Computed values

PET-OMat-S (machine-learned potential) gives tetragonal AlEuGa$_3$ (I4mm) an incompressibility of 56 GPa.
PBE+D3(BJ) gives a neutral Se vacancy (next to 3 Sn) in SnGeSe4 (P-3m1) (24-atom cell, from the pure elements) an energy of formation of 1.3 eV.
PW91 predicts that WC-type NNb(11$\bar{2}$0) surface (P$\bar{6}$m2) (10.3 Å film) (remark: doubtful: it includes the strain energy of another functional's geometry) has a surface energy γ of 2.9 J/m².
PBEsol predicts that the (110) surface of Ni2Cu3 (I4/mmm) (3.5 Å film) has a N(E) within ~0.2 eV of E$_F$ of 1.218 states/eV per atom, a DOS spin polarization near E$_F$ of -65.06 % and a maximum site-projected spin moment of 0.456 μ_B.